## amorphous Ga-Zn oxide (Ga:Zn = 5:1), O atom (bonded to 3 Ga; 3.85 Å from the defect) at an O vacancy with one H 3.9 Å away (charge +1; as H on metal; the missing O was bonded to 3 Ga; the metals nearest to the vacant site are Ga at 1.8 Å, Ga at 2.1 Å, Ga at 2.4 Å, Ga at 2.9 Å and Ga at 3.2 Å)
DFT (r2SCAN) results
remark: not checked against measurements; a learned potential made the glass; without the cell's charged background, about 0.2 eV higher per unit of positive charge; with the core hole its sign may differ
O 1s binding energy shift in the initial-state approximation, relative to the O mean in the pristine film: -0.15 eV
defect-induced initial-state shift in the O 1s binding energy of the same atom: 0.20 eV

## a-InGaZnO (In:Ga:Zn = 3:1:2), O atom (bonded to 4 In and 1 Zn; to 3 In and 1 Zn without the defect; 2.88 Å from the defect) at an O vacancy (charge +2; the missing O was bonded to 2 In and 1 Zn; nearest metals Zn at 2.2 Å, In at 2.3 Å, In at 2.4 Å, Zn at 2.7 Å and In at 3.0 Å)
DFT (r2SCAN) results
remark: not checked against measurements; a learned potential made the glass; includes a lasting rearrangement of the glass; without the cell's charged background, about 0.2 eV higher per unit of positive charge; with the core hole its sign may differ
O 1s binding energy shift in the initial-state approximation, relative to the O mean in the pristine film: -0.01 eV
defect-induced initial-state shift in the O 1s binding energy of the same atom: 0.28 eV

## amorphous In-Zn-O with In:Zn = 1:2, O atom (neighbours Zn at 1.99 Å (which has 4 O), Zn at 2.07 Å (4 O), In at 2.10 Å (5 O), In at 2.11 Å (5 O)), sample 6, generated by quenching, no defect introduced
DFT (r2SCAN) results
remark: not checked against measurements; a learned potential made the glass
O 1s binding energy shift in the initial-state approximation, relative to the O mean in the pristine film: 0.19 eV

## InGaZnO4 (amorphous), O atom (bonded to 1 Ga and 3 Zn; 3.83 Å from the defect) at an O vacancy holding one H (charge -1; as H on metal; the missing O was bonded to 2 In, 1 Ga and 1 Zn; nearest metals In at 1.8 Å, Zn at 1.9 Å, Ga at 2.3 Å, In at 2.6 Å and Zn at 3.0 Å)
DFT (r2SCAN) results
remark: not checked against measurements; a learned potential made the glass; it may ionize in a larger cell; metals trap two of the electrons, and in HSE06 such forms are almost never as stable as charge +1; without the cell's charged background, about 0.2 eV higher per unit of positive charge; with the core hole its sign may differ
O 1s binding energy shift in the initial-state approximation, relative to the O mean in the pristine film: 0.19 eV
defect-induced initial-state shift in the O 1s binding energy of the same atom: 0.01 eV

## amorphous In-Ga-O with In:Ga = 2:1, O atom (bonded to 2 In and 1 Ga; 2.79 Å from the defect) at an O vacancy (charge 0; the missing O was bonded to 2 In and 1 Ga; nearest metals Ga at 1.5 Å, In at 1.9 Å, In at 2.4 Å, In at 3.2 Å and Ga at 3.3 Å)
DFT (r2SCAN) results
remark: not checked against measurements; a learned potential made the glass; with the core hole its sign may differ
O 1s binding energy shift in the initial-state approximation, relative to the O mean in the pristine film: 0.26 eV
defect-induced initial-state shift in the O 1s binding energy of the same atom: 0.17 eV

## a-InGaZnO (In:Ga:Zn = 1:3:6), O atom (bonded to 1 Ga and 2 Zn; 3.51 Å from the defect) at an O vacancy (charge 0; the missing O was bonded to 4 Zn; nearest metals Zn at 1.6 Å, Zn at 1.8 Å, Zn at 1.8 Å, Zn at 2.9 Å and Zn at 3.1 Å)
DFT (r2SCAN) results
remark: not checked against measurements; a learned potential made the glass; with the core hole its sign may differ
O 1s binding energy shift in the initial-state approximation, relative to the O mean in the pristine film: 0.08 eV
defect-induced initial-state shift in the O 1s binding energy of the same atom: 0.03 eV

## a-InGaZnO (In:Ga:Zn = 4:1:1), O atom (bonded to 2 In and 1 Zn; 2.66 Å from the defect) at an O vacancy (charge 0; the missing O was bonded to 4 In; nearest metals In at 1.8 Å, In at 2.1 Å, In at 2.2 Å, In at 2.8 Å and In at 3.5 Å)
DFT (r2SCAN) results
remark: not checked against measurements; a learned potential made the glass; includes a lasting rearrangement of the glass; with the core hole its sign may differ
O 1s binding energy shift in the initial-state approximation, relative to the O mean in the pristine film: -0.04 eV
defect-induced initial-state shift in the O 1s binding energy of the same atom: 0.15 eV

## amorphous In-Zn-O with In:Zn = 1:3, O atom (neighbours Zn at 1.89 Å (which has 4 O), Zn at 1.93 Å (4 O), Zn at 2.09 Å (4 O), In at 2.11 Å (5 O)), sample 6, generated by quenching, no defect introduced
DFT (r2SCAN) results
remark: not checked against measurements; a learned potential made the glass
O 1s binding energy shift in the initial-state approximation, relative to the O mean in the pristine film: -0.15 eV

## a-InGaZnO (In:Ga:Zn = 5:1:6), O atom (bonded to 1 Ga and 3 Zn; 3.68 Å from the defect) at an O vacancy (charge 0; the missing O was bonded to 2 In and 2 Zn; nearest metals In at 1.8 Å, In at 1.9 Å, Zn at 2.0 Å, Zn at 2.6 Å and Ga at 3.7 Å)
DFT (r2SCAN) results
remark: not checked against measurements; a learned potential made the glass; with the core hole its sign may differ
O 1s binding energy shift in the initial-state approximation, relative to the O mean in the pristine film: -0.53 eV
defect-induced initial-state shift in the O 1s binding energy of the same atom: -0.27 eV

## a-InGaZnO (In:Ga:Zn = 2:1:1), O atom (neighbours Zn at 2.01 Å (which has 4 O), In at 2.15 Å (6 O), In at 2.16 Å (6 O), In at 2.18 Å (5 O); 2.27 Å from the defect) at an O vacancy holding one H (charge +1; as H on metal; the missing O was bonded to 3 In and 1 Zn; nearest metals In at 2.0 Å, Zn at 2.0 Å, In at 2.3 Å, In at 2.4 Å and Ga at 3.2 Å)
DFT (r2SCAN) results
remark: not checked against measurements; a learned potential made the glass; without the cell's charged background, about 0.2 eV higher per unit of positive charge; with the core hole its sign may differ
O 1s binding energy shift in the initial-state approximation, relative to the O mean in the pristine film: -0.05 eV
defect-induced initial-state shift in the O 1s binding energy of the same atom: 0.86 eV

## amorphous In-Zn-O with In:Zn = 5:1, O atom (bonded to 4 In; 3.35 Å from the defect) at an O vacancy (charge 0; the missing O was bonded to 1 In and 2 Zn; nearest metals Zn at 1.6 Å, Zn at 1.6 Å, In at 1.8 Å, In at 3.1 Å and In at 3.6 Å)
DFT (r2SCAN) results
remark: not checked against measurements; a learned potential made the glass; with the core hole its sign may differ
O 1s binding energy shift in the initial-state approximation, relative to the O mean in the pristine film: -0.05 eV
defect-induced initial-state shift in the O 1s binding energy of the same atom: -0.02 eV

## a-InGaZnO (In:Ga:Zn = 1:3:2), O atom (bonded to 1 In, 1 Ga and 1 Zn; to 1 In, 1 Ga and 2 Zn without the defect; 3.02 Å from the defect) at an O vacancy with one H 2.5 Å away (charge -1; as H on metal; the missing O was bonded to 2 In, 1 Ga and 1 Zn; the metals nearest to the vacant site are In at 1.8 Å, In at 1.9 Å, Ga at 2.3 Å, Zn at 2.5 Å and Zn at 3.7 Å)
DFT (r2SCAN) results
remark: not checked against measurements; a learned potential made the glass; metals trap two of the electrons, and in HSE06 such forms are almost never as stable as charge +1; without the cell's charged background, about 0.2 eV higher per unit of positive charge; with the core hole its sign may differ
O 1s binding energy shift in the initial-state approximation, relative to the O mean in the pristine film: -0.23 eV
defect-induced initial-state shift in the O 1s binding energy of the same atom: -0.49 eV

## a-InGaZnO (In:Ga:Zn = 1:1:4), O atom (bonded to 1 In and 3 Zn; to 1 In and 2 Zn without the defect; 3.99 Å from the defect) at interstitial H (charge +1; as a hydroxyl; nearest metals Zn at 2.4 Å, Zn at 2.5 Å, Zn at 2.5 Å, Zn at 2.7 Å and In at 3.2 Å)
DFT (r2SCAN) results
remark: not checked against measurements; a learned potential made the glass; without the cell's charged background, about 0.2 eV higher per unit of positive charge; with the core hole its sign may differ
O 1s binding energy shift in the initial-state approximation, relative to the O mean in the pristine film: -0.07 eV
defect-induced initial-state shift in the O 1s binding energy of the same atom: 0.16 eV

## amorphous In-Ga-Zn oxide (In:Ga:Zn = 1:1:2), O atom (bonded to 2 In and 1 Zn; 3.36 Å from the defect) at an O vacancy holding one H (charge -1; as H on metal; the missing O was bonded to 2 In and 2 Zn; nearest metals Zn at 1.9 Å, In at 2.1 Å, Zn at 2.7 Å, In at 3.0 Å and Ga at 3.2 Å)
DFT (r2SCAN) results
remark: not checked against measurements; a learned potential made the glass; metals trap two of the electrons, and in HSE06 such forms are almost never as stable as charge +1; without the cell's charged background, about 0.2 eV higher per unit of positive charge; with the core hole its sign may differ
O 1s binding energy shift in the initial-state approximation, relative to the O mean in the pristine film: -0.23 eV
defect-induced initial-state shift in the O 1s binding energy of the same atom: 0.04 eV

## amorphous In-Ga-O with In:Ga = 1:5, O atom (bonded to 3 Ga; 3.68 Å from the defect) at an O vacancy with one H 2.9 Å away (charge -1; as H on metal; the missing O was bonded to 4 Ga; the metals nearest to the vacant site are Ga at 1.4 Å, Ga at 1.5 Å, Ga at 2.4 Å, Ga at 3.5 Å and Ga at 3.8 Å)
DFT (r2SCAN) results
remark: not checked against measurements; a learned potential made the glass; metals trap two of the electrons, and in HSE06 such forms are almost never as stable as charge +1; without the cell's charged background, about 0.2 eV higher per unit of positive charge; with the core hole its sign may differ
O 1s binding energy shift in the initial-state approximation, relative to the O mean in the pristine film: -0.17 eV
defect-induced initial-state shift in the O 1s binding energy of the same atom: -0.35 eV

## a-InGaZnO (In:Ga:Zn = 3:2:1), O atom (bonded to 3 In and 1 Zn; 3.81 Å from the defect) at an O vacancy with one H 3.5 Å away (charge -1; as H on metal; the missing O was bonded to 1 Ga and 3 Zn; the metals nearest to the vacant site are Zn at 1.5 Å, Ga at 1.7 Å, Zn at 2.0 Å, In at 3.3 Å and Ga at 3.5 Å)
DFT (r2SCAN) results
remark: not checked against measurements; a learned potential made the glass; metals trap two of the electrons, and in HSE06 such forms are almost never as stable as charge +1; without the cell's charged background, about 0.2 eV higher per unit of positive charge; with the core hole its sign may differ
O 1s binding energy shift in the initial-state approximation, relative to the O mean in the pristine film: -0.47 eV
defect-induced initial-state shift in the O 1s binding energy of the same atom: -0.14 eV